Simulation summary

r2SCAN+rVV10 with HSE06 band edges gives Sr2Nb5O9(001) deposited on CaO(100) (remark: this method failed a lab check: a barrier's change between two metals on one substrate) a barrier height Φ_Bn of 2.34 eV and a barrier height Φ_Bp of 2.97 eV. r2SCAN+rVV10 predicts that YMg(100)/ZnO(11-20) (remark: this method failed a lab check: work of separation) has a work of separation W_sep of 3.41 J/m². HSE06+SOC predicts that the junction between Ge and Si on a (001) Si0.78125Ge0.21875 substrate has a conduction band offset (second layer relative to the first layer) of -0.531 eV, a valence band offset (first layer relative to the second layer) of 0.941 eV, a calculated bandgap of the first layer of 0.570 eV and a calculated bandgap of the second layer of 0.979 eV. In the lab, the interface of Si with Ge shows a conduction band offset of 0.26 eV (in size, capacitance-voltage) and a valence band offset of 0.17 eV (Ge's edge is the higher, (100) face, pseudomorphic, strained Si on Ge substrate; derived using calculated deformation potentials, core-level photoemission). r2SCAN with HSE06 band edges predicts that a V3Si/BeTe(110) Schottky junction (remark: this method failed a lab check: a barrier's change between two contacts on one III–V crystal; this method failed a lab check: a barrier's change between two nitrides or other such compounds on Si or Ge) has a barrier height Φ_Bn of 1.38 eV and a barrier height Φ_Bp of 1.03 eV. DFT-r2SCAN gives a-SiO2/(Al,Ta)O_x/a-HfO2 (Al:Ta = 75:25 in the interlayer) (remark: a learned potential made the glass) a threshold voltage shift of 0.077 V, an added thickness of 2.30 Å and a ΔE per cation vs. crystalline oxide of 0.328 eV. r2SCAN+rVV10 gives BeSe(100)/4H SiC(11-20) a work of separation W_sep of 1.76 J/m², a shortest nearest-neighbour distance across the interface of 1.76 Å and an interface dipole Δ of -0.729 eV. HSE06+SOC predicts that In0.5Al0.5As/In0.3125Ga0.6875Sb on In0.875Al0.125As(001) has a conduction band offset (second layer relative to the first layer) of 0.227 eV, a valence band offset (first layer relative to the second layer) of -0.983 eV, a calculated bandgap of the first layer of 1.14 eV and a calculated bandgap of the second layer of 0.383 eV. HSE06+SOC predicts that Zn0.5625Cd0.4375Se/Cd0.1875Mg0.8125Se on Zn0.75Cd0.25Se(001) has a conduction band offset (second layer relative to the first layer) of 0.551 eV, a valence band offset (first layer relative to the second layer) of 0.625 eV, a calculated bandgap of the first layer of 1.79 eV and a calculated bandgap of the second layer of 2.96 eV. DFT-r2SCAN gives Al31SiO48 (R3, No. 146) an E_form of -3.2 eV/atom. r2SCAN+rVV10 gives cubic TaN(100)/Xe(100) a shortest nearest-neighbour distance across the interface of 3.49 Å and an interface dipole Δ of 0.688 eV. HSE06 with r2SCAN's spin-orbit shift gives a vertical WSeS/ZrSe2 heterostructure of monolayers a calculated bandgap of the bottom layer of 1.08 eV and a calculated bandgap of the top layer of 1.90 eV. HSE06+SOC predicts that the junction between In0.75Al0.25As and In0.1875Al0.8125As0.375Sb0.625 on a (001) In0.75Al0.25As substrate has a conduction band offset (second layer relative to the first layer) of 0.941 eV, a valence band offset (first layer relative to the second layer) of -0.310 eV, a calculated bandgap of the first layer of 0.851 eV and a calculated bandgap of the second layer of 1.48 eV. r2SCAN+rVV10 gives ScAl3(100)/ZnF2(110) (remark: this method failed a lab check: work of separation) a work of separation W_sep of 1.05 J/m². HSE06+SOC gives the junction between GaAs0.25Sb0.75 and AlAs on a (001) In0.9375Al0.0625P substrate a conduction band offset (second layer relative to the first layer) of -0.0952 eV, a valence band offset (first layer relative to the second layer) of 1.12 eV, a calculated bandgap of the first layer of 0.651 eV and a calculated bandgap of the second layer of 1.68 eV. r2SCAN+rVV10 gives IrO2(100)/ScF3(110) (remark: this method failed a lab check: work of separation) a work of separation W_sep of 2.15 J/m². DFT-r2SCAN gives HfTi3Fe4Sb4 (Pm) a magnetic moment per atom of 0.0 μ_B/atom. r2SCAN+rVV10 gives MgPd(100)/Co2B(101) a work of separation W_sep of 3.79 J/m², a shortest nearest-neighbour distance across the interface of 2.07 Å and a Φ(film) − Φ(substrate) of -0.248 eV. r2SCAN+rVV10 gives Sc5Si3C (P63/mcm) a magnetic moment per atom of 0.0 μ_B/atom. DFT-r2SCAN gives a Na/Si(110) Schottky junction an interfacial energy σ of 0.450 J/m². r2SCAN+rVV10 with HSE06 band edges gives TiC(100) deposited on RbHgF3(100) (remark: this method failed a lab check: a barrier's change between two metals on one substrate) a barrier height Φ_Bn of 0.0260 eV and a barrier height Φ_Bp of 2.20 eV. HSE06+SOC predicts that the junction between In0.3125Ga0.6875As0.4375P0.5625 and AlAs0.875P0.125 on a (001) GaAs substrate has a conduction band offset (second layer relative to the first layer) of 0.0384 eV, a valence band offset (first layer relative to the second layer) of 0.394 eV, a calculated bandgap of the first layer of 1.54 eV and a calculated bandgap of the second layer of 1.97 eV. r2SCAN+rVV10 gives SrF2(110)/K2SO4(010) a work of separation W_sep of 0.535 J/m², a shortest nearest-neighbour distance across the interface of 2.59 Å and an interface dipole Δ of -0.552 eV. r2SCAN+rVV10 with HSE06 band edges predicts that P-4m2 Ga2AsP(100) [zincblende (110)] on R-3m Ba3As2O8(01-12) has a valence band offset (film relative to the substrate) of 3.77 eV and a conduction band offset (film relative to the substrate) of -0.739 eV. r2SCAN+rVV10 with HSE06 band edges gives Fm-3m NaBr(100) on F-43m CdSe(110) a valence band offset (film relative to the substrate) of -1.56 eV and a conduction band offset (film relative to the substrate) of 2.38 eV. DFT-PBEsol predicts that Zr3P(110) surface (Pnma, No. 62) has a surface energy per unit area of 1.9 J/m². r2SCAN+rVV10 predicts that BaF2(110)/MgB7(001), lattice match 3 has a work of separation W_sep of 0.811 J/m², a shortest nearest-neighbour distance across the interface of 1.55 Å and an interface dipole Δ of -2.38 eV. DFT-r2SCAN gives Ca(BF4)2 (I41/acd, No. 142) an E_form of -3.4 eV/atom. HSE06+SOC predicts that the junction between ZnSe and AlP on a (110) GaAs0.75P0.25 substrate has a valence band offset (first layer relative to the second layer) of -0.0521 eV, a calculated bandgap of the first layer of 2.34 eV and a calculated bandgap of the second layer of 2.10 eV. r2SCAN+rVV10 predicts that CaF2(111)/TeO3(0001), lattice match 2 has a work of separation W_sep of 0.327 J/m², a shortest nearest-neighbour distance across the interface of 2.29 Å and an interface dipole Δ of -0.156 eV. r2SCAN+rVV10 gives SrZnO2 (Pnma, No. 62) (partner: Pt(111), face: (0 0 1)) an interfacial adhesion work W_adh with Pt(111) at the r²SCAN+rVV10 level of 1.74 J/m². r2SCAN+rVV10 predicts that hexagonal Co(0001)/hexagonal GaN(0001)B, lattice match 2 (remark: this method failed a lab check: work of separation) has a work of separation W_sep of 2.78 J/m². r2SCAN+rVV10 with HSE06 band edges predicts that monoclinic Ga2O3(100) on a CaSc2O4(100) substrate has a valence band offset (film relative to the substrate) of -1.06 eV and a conduction band offset (film relative to the substrate) of -2.08 eV.